Computed values

Crystal & Space group & Case & Theory & Remark & Result \\
\hline
Nb3Te0.5Pb0.5 & Pm-3n & random alloy & r²SCAN & - & mixing energy -32.1 meV/atom; solid-solution interaction parameter W -0.514 eV per shared site; total spin moment per atom 0.00 μB per atom; calculated density 9.91 g/cc; (V − V$_{Vegard}$)/V$_{Vegard}$ -0.1 % \\
diamond-cubic Ge & - & diffusion of interstitial N, q=+1 & CCSD(T) embedded in RPA+ & The final single points moved r2SCAN's barrier by -0.13 eV, so it depends on the k-points, or on which electronic state a run finds; HSE06's gap at that k-point is only 0.40 eV in one structure, and the RPA is unsure at small gaps; The program warned of gap_may_close; The region's orbitals weren't clearly set apart from the rest in both structures, so the two regions may not be alike & E$_m$ (3D) 0.72 eV \\